- Li₂ClF (space group P4/mmm, tetragonal): DFT (r2SCAN) formation energy -2.4 eV per atom
- RbFeTe₂ (space group I4/mcm, tetragonal): DFT (PBE) formation energy -0.4 eV per atom
- K₂ReN₃ (space group Cmcm, orthorhombic): r2SCAN+rVV10 formation energy -0.4 eV per atom
- NaNbSe₂ (space group P6₃/mmc, hexagonal): optB86b-vdW formation energy -1.1 eV per atom